First-principles data

gas-phase dissociative ionization e⁻ + Si(NMe2)(OMe)3 → Si(OMe)3 + NMe2⁺ + 2 e⁻ | PBE0-D3(BJ)//ωB97X-D3(BJ) (remark: not checked against measurements; a ground state's spin is unsure; the ion is taken intact, though it has a lower isomer) | Eth (thermochemical, 0 K): 12.84 eV
(100) HfF4 surface, reaction Hf(HCOO)3* + F* + HCOOH(g) → Hf(HCOO)4* + HF(g) at a top Hf atom (originally bonded to 6 F), simulation cell with a 1.52 nm² cross-section parallel to the surface | rev-vdW-DF2//r2SCAN+rVV10 (remark: not checked against measurements; a state may be metastable) | reaction energy of the ligand's uptake: 0.72 eV
BN (boron nitride) (F-43m), under [100] uniaxial tensile stress | RPBE | tensile stress (true) at 15% extension: 97.6 GPa | tensile stress (true) at 17.5% extension: 110.8 GPa | tensile stress (true) at 20% extension: 122.8 GPa | tensile stress (true) at 22.5% extension: 133.4 GPa | tensile stress (true) at 25% extension: 142.6 GPa
V_O at the 180° (100) domain wall in orthorhombic Pca2_1 ZrO2, with the tetragonal pattern reversed and the polar layers in register, charge +2, defect at (0.25, 0.25, 0.25) of the non-polar parent's cell, 4-fold O site, one defect per 51 Å² of wall, wall moving with oxygen crossing the cation plane | r2SCAN+rVV10 (remark: not checked against measurements) | Eb of the pristine domain wall (same wall area): 0.077 eV
amorphous InGaZnO4 (cooled at 270 K/ps), O atom (bonded to 2 Ga and 1 Zn; 3.55 Å from the defect) at interstitial H (charge -1; as H on metal; nearest metals Zn at 1.6 Å, In at 1.9 Å, Zn at 2.9 Å, In at 3.1 Å and Ga at 3.2 Å) | r2SCAN (remark: not checked against measurements; a learned potential made the glass; usually not the lowest form at this charge; without the cell's charged background, about 0.2 eV higher per unit of positive charge; with the core hole its sign may differ) | initial-state ΔBE(O 1s) vs. the O mean in the defect-free film: -0.61 eV | initial-state ΔBE(O 1s) vs. the same atom without the defect: -0.17 eV
Mg at the coincidence interface of Cu(111) with Al-terminated α-Al2O3(0001), one solute atom per 0.72 nm², matched at 13:4 surface cells, rotated by 13.9°, Al2O3 strained by -4.2% and -4.2% | RPBE (remark: not checked against measurements; an idealized interface, with no sites tried inside the Al2O3; the cell's two interfaces act on each other across the thin layer) | segregation energy at the most stable site, relative to a substitutional site in bulk Cu (negative = favorable segregation): -2.04 eV
monoclinic HfO2 (P21/c), interstitial Ta, net spin 1 μB at charge 0 and 0 μB at charge -1 | HISS (remark: the host also self-traps holes; such values missed their lab check) | PL FWHM (0 K, hole capture, initial charge -1): 0.44 eV
the reaction Ir(C2H5)(CO)3* + H* → Ir(CO)3* + C2H6* on Al/Ir-terminated IrAl(110) | r2SCAN+rVV10//rev-vdW-DF2 (remark: this method puts whole depositions too far uphill) | ΔrE for separately adsorbed species: 0.11 eV
SiO2(101) surface in the α-cristobalite phase with a silanol number of 4.9 OH/nm² (single silanols), etch step (*O)SiF3 + CH3F(g) → *OCH3 + SiF4(g) (CH3F breaking the last Si-O back bond; once the site has reacted with 2 HF), computational cell spanning 1.63 nm² in the surface plane | HSE06-D3(BJ)//r2SCAN+rVV10 with a CCSD(T) cluster correction (remark: r2SCAN+rVV10 missed its lab check on barriers; a higher saddle may lie on the way; the saddle covers only a later part of the step; the saddle covers only part of the step) | Ea,rev (from adsorbed products): 2.74 eV
reaction of H3O⁺(aq) with the SiCN model cluster Si(NH2)3-NHSi(CH3)3 that hydrolyzes the Si–N bond, 3 added explicit waters, c(etchant) = 1 mol/L, along the associative path | ωB97M-V/C-PCM//B3LYP-D4 (remark: this method missed its lab check; the vibrations don't confirm a saddle) | G(TS6, Si-N breaking) − G(separated reactants) at 25 °C: -42.6 kJ mol⁻¹
Si substituting for Ni at the coincidence interface of Si-terminated NiSi2(111) with Si-terminated 3C-SiC(111), one antisite atom per 1.13 nm², 9:13 coincidence of surface cells, 13.9° rotation, SiC strained by 2.9% and 2.9% | r2SCAN (remark: not checked against measurements; an idealized interface, with no sites tried inside the SiC; the conductor would break within itself first) | E_seg^FS, antisite from bulk NiSi2 to the NiSi2 fracture surface (negative = binding): -0.95 eV
nitrogen atom replacing sulfur in a free-standing 1T-SnS2 monolayer | rev-vdW-DF2 (remark: not checked against measurements) | ΔHf of the neutral defect from N2 gas and α-S: 2.77 eV
amorphous phase of In-Ga-Zn-O with 3:1:1 cation stoichiometry, O atom (bonded to 4 In; 2.79 Å from the defect) at interstitial H (charge -1; as H on metal; nearest metals Zn at 1.7 Å, In at 1.9 Å, Zn at 2.3 Å, In at 2.7 Å and In at 3.3 Å) | LAK on r2SCAN geometries (remark: such values missed their lab check; a learned potential made the glass; usually not the lowest form at this charge; includes a lasting rearrangement of the glass) | nuclear quadrupole coupling constant C_Q of ¹⁷O: 1.24 MHz
gaseous SiCl3(NHMe2), name: trichloro(dimethylamine)silicon | ωB97M-V//ωB97X-D3(BJ) (remark: not checked against measurements) | adiabatic ionisation energy: 4.93 eV
Pt7Li (Fm-3m), single-crystalline, (111) top surface, in-plane current with I ⟂ [10-1], specularity parameter p = 0 at all surfaces | r2SCAN + a Boltzmann size-effect model (remark: not checked against measurements; its bulk resistivity comes from a calculation that missed its lab check) | resistivity at 295 K for a film thickness of 5 nm: 14.7 uOhm cm | resistivity at 295 K for a film thickness of 10 nm: 13.0 uOhm cm | resistivity at 295 K for a film thickness of 20 nm: 12.1 uOhm cm
amorphous phase of In-Ga-Zn-O with 4:1:1 cation stoichiometry, In atom (bonded to 4 O; to 5 O without the defect; 2.27 Å from the defect) at an O vacancy holding one H (charge -1; as H on metal; the missing O was bonded to 1 In and 2 Ga; nearest metals Zn at 1.7 Å, In at 1.8 Å, In at 2.3 Å, In at 2.4 Å and Ga at 3.5 Å) | HSE06 on r2SCAN geometries (remark: such values missed their lab check, which had only other elements; a learned potential made the glass; metals trap two of the electrons, and in HSE06 such forms are almost never as stable as charge +1) | ¹¹⁵In NQCC (C_Q): 289 MHz